Crystal	Symmetry	Case	Functional	Remark	Result
Si	Fd-3m	Se substituting for Si at the 30° Shockley partial, Burgers vector 1/6⟨112⟩, line along ⟨110⟩, glide plane (111), core structure: glide set, with its core atoms paired along the line, one defect per 15.4 Å of line	r²SCAN	not checked against measurements	transition level above the bulk valence band (+1/0, at the core) 0.27 eV; transition level above the bulk valence band (+2/+1, in the bulk) 0.23 eV; transition level above the bulk valence band (+1/0, in the bulk) 0.58 eV
SiC	P6_3mc	substitutional Mg on the Si site at the C core of the basal 30° Shockley partial dislocation, 4H polytype, Burgers vector 1/3⟨1-100⟩, line along ⟨11-20⟩, glide plane (0001), core structure: glide set, with its core atoms paired along the line, one defect per 12.3 Å of line	r²SCAN	not checked against measurements	transition level above the bulk valence band (0/-1, at the core) 0.63 eV; transition level above the bulk valence band (-1/-2, at the core) 1.47 eV; transition level above the bulk valence band (+1/0, in the bulk) 0.06 eV; transition level above the bulk valence band (0/-1, in the bulk) 0.43 eV; transition level above the bulk valence band (-1/-2, in the bulk) 0.89 eV